First-principles data

boron nitride [P-6m2], +3% biaxial strain in the (0001) plane / rev-vdW-DF2 / a: 2.586 angstrom / unit-cell parameter c: 6.479 angstrom / crystal density: 2.197 g/cm³ / avg. NN distance rNN: 1.493 angstrom / minimum distance from B to its nearest neighbors: 1.493 angstrom / longest B–neighbour distance in the first coordination sphere: 1.493 angstrom; vs expt.: unstrained BN (phase not stated): density 2.27 g/cm³ (theoretical full density, non-cubic form); unstrained BN (α, hexagonal, P-6m2): a = 2.504, c = 6.661 Å
BaAl4 [I4/mmm], +4.5% biaxial strain in the (001) plane / LDA / a: 4.678 angstrom / unit-cell parameter c: 10.76 angstrom / crystal density: 3.458 g/cm³ / avg. NN distance rNN: 2.849 angstrom / minimum distance from Ba to its nearest neighbors: 3.560 angstrom / longest Ba–neighbour distance in the first coordination sphere: 3.565 angstrom; vs expt.: unstrained BaAl4 (BaAl4 type, I4/mmm): a = 4.566 Å; unstrained BaAl4 (I4/mmm): density 3.54 g/cm³ (X-ray density)